Computed values

[r2SCAN] Nd2O3 [P-3m1]: electron density of states mass = 1.3 m_e, effective density of conduction states at 300 K = 3.5e+19 per cm³, distance to the next conduction band = 1.49 eV, hole mass = 1.9 m_e, hole density of states mass = 2.2 m_e, effective density of valence states at 300 K = 8e+19 per cm³
[r²SCAN+rVV10] Sr2CaBr6 [P42/mnm]: electron density of states mass = 0.38 m_e, effective density of conduction states at 300 K = 5.9e+18 per cm³, distance to the next conduction band = 0.14 eV, hole mass = 2.1 m_e, hole density of states mass = 2.0 m_e, effective density of valence states at 300 K = 7e+19 per cm³
[r²SCAN+U] Y5V2O12 [C2/m]: electron density of states mass = 7.9 m_e, effective density of conduction states at 300 K = 5.6e+20 per cm³, distance to the next conduction band of its spin = 0.39 eV, hole mass = 9.4 m_e, hole density of states mass = 10 m_e, effective density of valence states at 300 K = 8e+20 per cm³
[r²SCAN+rVV10] K3TlPa2Se6 [C2/m]: electron density of states mass = 9.4 m_e, effective density of conduction states at 300 K = 7.3e+20 per cm³, distance to the next conduction band of its spin = 0.06 eV, hole density of states mass = 19 m_e, effective density of valence states at 300 K = 2.2e+21 per cm³, distance to the next valence band of its spin = 0.06 eV
[r²SCAN+rVV10] Sr2ErPaBi4 [P2/m]: electron density of states mass = 2.9 m_e, effective density of conduction states at 300 K = 1.3e+20 per cm³, distance to the next conduction band = 0.01 eV, hole mass = 0.55 m_e, hole density of states mass = 0.92 m_e, effective density of valence states at 300 K = 2.2e+19 per cm³
[r2SCAN] CsCu3Zn2V2O10Cl [C2]: electron density of states mass = 3.2 m_e, effective density of conduction states at 300 K = 1.4e+20 per cm³, distance to the next conduction band of its spin = 0.07 eV, hole mass = 3.1 m_e, hole density of states mass = 2.7 m_e, effective density of valence states at 300 K = 1.1e+20 per cm³
[r²SCAN+U+rVV10] LiFeBr4 [I-4]: electron density of states mass = 15 m_e, effective density of conduction states at 300 K = 1.4e+21 per cm³, distance to the next conduction band of its spin = 0.00 eV, hole mass = 3.1 m_e, hole density of states mass = 3.3 m_e, effective density of valence states at 300 K = 1.5e+20 per cm³
[r²SCAN+rVV10] Rb2Na2ThTe4 [C2/m]: electron density of states mass = 1.6 m_e, effective density of conduction states at 300 K = 4.9e+19 per cm³, distance to the next conduction band = 0.73 eV, hole mass = 1.2 m_e, hole density of states mass = 2.3 m_e, effective density of valence states at 300 K = 8.9e+19 per cm³
[r²SCAN+rVV10] CsCaYBr6 [P-31c]: electron density of states mass = 13 m_e, effective density of conduction states at 300 K = 1.2e+21 per cm³, distance to the next conduction band = 0.00 eV, hole mass = 5.7 m_e, hole density of states mass = 11 m_e, effective density of valence states at 300 K = 9.8e+20 per cm³
[r2SCAN] Na6PtAs2 [R-3m]: electron density of states mass = 1.6 m_e, effective density of conduction states at 300 K = 5.3e+19 per cm³, distance to the next conduction band = 1.57 eV, hole mass = 1.3 m_e, hole density of states mass = 2.9 m_e, effective density of valence states at 300 K = 1.3e+20 per cm³
[r²SCAN+U] FrFe(SO4)2 [P-3]: electron density of states mass = 12 m_e, effective density of conduction states at 300 K = 1e+21 per cm³, distance to the next conduction band of its spin = 0.01 eV, hole mass = 10 m_e, hole density of states mass = 9.7 m_e, effective density of valence states at 300 K = 7.6e+20 per cm³
[r2SCAN] CaBiO3 [R3]: electron density of states mass = 6.8 m_e, effective density of conduction states at 300 K = 4.4e+20 per cm³, distance to the next conduction band = 1.79 eV, hole mass = 6.6 m_e, hole density of states mass = 8.5 m_e, effective density of valence states at 300 K = 6.2e+20 per cm³
[r2SCAN] Cs3MgH5 [I4/mcm]: electron density of states mass = 1.9 m_e, effective density of conduction states at 300 K = 6.5e+19 per cm³, distance to the next conduction band = 0.01 eV, hole mass = 0.92 m_e, hole density of states mass = 0.88 m_e, effective density of valence states at 300 K = 2.1e+19 per cm³
[r²SCAN+U] W4O4(PO4)5 [Cc]: electron density of states mass = 11 m_e, effective density of conduction states at 300 K = 8.8e+20 per cm³, distance to the next conduction band of its spin = 0.00 eV, distance to the conduction bottom of the other spin = 0.02 eV, hole mass = 38 m_e, hole density of states mass = 12 m_e
[r²SCAN+rVV10] RbSnBrF2 [P2_1/m]: electron density of states mass = 4.2 m_e, effective density of conduction states at 300 K = 2.2e+20 per cm³, distance to the next conduction band = 0.08 eV, hole mass = 1.3 m_e, hole density of states mass = 5.3 m_e, effective density of valence states at 300 K = 3.1e+20 per cm³
[r²SCAN+rVV10] Rb6HgSe4 [P63mc]: electron density of states mass = 0.32 m_e, effective density of conduction states at 300 K = 4.5e+18 per cm³, distance to the next conduction band = 0.96 eV, hole mass = 3.3 m_e, hole density of states mass = 4.0 m_e, effective density of valence states at 300 K = 2e+20 per cm³